| Crystal | Case | Functional | Remark | Result |
|---|---|---|---|---|
| amorphous In-Ga-Zn oxide (In:Ga:Zn = 1:2:1) | Ga atom (bonded to 4 O; 3.89 Å from the defect) at an O vacancy holding two H (charge +2; as one H on metal and a hydroxyl; the missing O was bonded to 1 Ga and 3 Zn; nearest metals Zn at 1.8 Å, Zn at 1.9 Å, Zn at 2.1 Å, Ga at 2.4 Å and In at 3.4 Å) | r²SCAN | such values missed their lab check; a learned potential made the glass | quadrupole coupling C_Q of ⁷¹Ga 13.2 MHz; field-gradient asymmetry η 0.57 |
| amorphous Ga2O3 | Ga atom (bonded to 4 O; 2.96 Å from the defect) at an O vacancy (charge 0; the missing O was bonded to 3 Ga; nearest metals Ga at 1.6 Å, Ga at 1.6 Å, Ga at 3.0 Å, Ga at 3.1 Å and Ga at 3.8 Å) | HSE06 on r2SCAN geometries | such values missed their lab check; a learned potential made the glass | quadrupole coupling C_Q of ⁷¹Ga 29.6 MHz |
| In-Ga-O in the amorphous phase (In:Ga at. ratio 1:1) | Ga atom (bonded to 4 O; to 5 O without the defect; 2.32 Å from the defect) at an O vacancy (charge +2; the missing O was bonded to 1 In and 3 Ga; nearest metals In at 2.0 Å, Ga at 2.3 Å, Ga at 2.5 Å, Ga at 2.6 Å and Ga at 2.9 Å) | HSE06 on r2SCAN geometries | such values missed their lab check; a learned potential made the glass | quadrupole coupling C_Q of ⁷¹Ga -12.1 MHz |
| InGaZnO$_{4}$ in a low-density amorphous state at 5.24 g/cm³ | Ga atom (bonded to 4 O; 3.37 Å from the defect) at an O vacancy holding one H (charge -1; as H on metal; the missing O was bonded to 2 In and 2 Zn; nearest metals Zn at 2.1 Å, In at 2.2 Å, In at 2.3 Å, Zn at 2.3 Å and Ga at 3.4 Å) | LAK on r2SCAN geometries | such values missed their lab check; a learned potential made the glass; it may ionize in a larger cell; metals trap two of the electrons, and in HSE06 such forms are almost never as stable as charge +1 | quadrupole coupling C_Q of ⁷¹Ga 17.1 MHz |
| amorphous oxide with a metal composition of In:Ga:Zn = 1:3:6 | Ga atom (bonded to 4 O at 1.82 to 1.86 Å), quenched sample no. 2, free of defects | r²SCAN | such values missed their lab check; a learned potential made the glass | quadrupole coupling C_Q of ⁷¹Ga 11.6 MHz; field-gradient asymmetry η 0.51 |
| amorphous oxide with a metal composition of In:Ga:Zn = 2:2:1 | Ga atom (bonded to 4 O; 2.62 Å from the defect) at interstitial H (charge -1; as H on metal; nearest metals In at 1.7 Å, Ga at 2.5 Å, Ga at 2.6 Å, Ga at 3.3 Å and Ga at 3.3 Å) | HSE06 on r2SCAN geometries | such values missed their lab check; a learned potential made the glass; the structure isn't a minimum in HSE06; usually not the lowest form at this charge | quadrupole coupling C_Q of ⁷¹Ga 36.0 MHz |
| amorphous In-Ga-Zn oxide (In:Ga:Zn = 1:3:2) | Ga atom (with a share of the trapped electrons; neighbours O at 1.87, 1.88 and 1.90 Å; nearest metal Ga at 2.57 Å; 1.66 Å from the defect) at an O vacancy (charge 0; the missing O was bonded to 3 Ga; nearest metals Ga at 1.4 Å, Ga at 1.7 Å, Ga at 1.9 Å, Zn at 3.5 Å and Zn at 3.5 Å) | r²SCAN | such values missed their lab check; a learned potential made the glass | quadrupole coupling C_Q of ⁷¹Ga -13.1 MHz; field-gradient asymmetry η 0.71 |
| amorphous oxide with a metal composition of In:Ga:Zn = 2:3:1 | Ga atom (bonded to 4 O; to 5 O without the defect; 3.26 Å from the defect) at interstitial H (charge +1; as a hydroxyl; nearest metals Ga at 2.6 Å, Zn at 2.6 Å, Ga at 2.6 Å, Ga at 2.9 Å and Ga at 3.3 Å) | HSE06 on r2SCAN geometries | such values missed their lab check; a learned potential made the glass | quadrupole coupling C_Q of ⁷¹Ga 17.6 MHz |
| amorphous oxide with a metal composition of In:Ga:Zn = 2:1:3 | Ga atom (bonded to 4 O; to 5 O without the defect; 2.28 Å from the defect) at an O vacancy holding one H (charge +1; as H on metal; the missing O was bonded to 1 In, 2 Ga and 1 Zn; nearest metals Ga at 1.8 Å, Zn at 2.0 Å, Ga at 2.3 Å, In at 2.6 Å and In at 3.3 Å) | LAK on r2SCAN geometries | such values missed their lab check; a learned potential made the glass | quadrupole coupling C_Q of ⁷¹Ga -27.4 MHz |
| In-Ga-O in the amorphous phase (In:Ga at. ratio 2:1) | Ga atom (bonded to 4 O; 3.78 Å from the defect) at an O vacancy holding one H (charge -1; as H on metal; the missing O was bonded to 3 In and 1 Ga; nearest metals In at 1.7 Å, Ga at 2.2 Å, In at 2.2 Å, Ga at 2.5 Å and Ga at 3.5 Å) | HSE06 on r2SCAN geometries | such values missed their lab check; a learned potential made the glass; metals trap two of the electrons, and in HSE06 such forms are almost never as stable as charge +1 | quadrupole coupling C_Q of ⁷¹Ga 18.1 MHz |
| amorphous In-Ga-Zn oxide (In:Ga:Zn = 2:1:2) | Ga atom (bonded to 4 O; 2.69 Å from the defect) at an O vacancy (charge +2; the missing O was bonded to 1 In, 1 Ga and 1 Zn; nearest metals Zn at 2.3 Å, Ga at 2.7 Å, In at 3.0 Å, In at 3.1 Å and Ga at 3.4 Å) | HSE06 on r2SCAN geometries | such values missed their lab check; a learned potential made the glass; the sign means little, as η is near 1 | quadrupole coupling C_Q of ⁷¹Ga -29.3 MHz |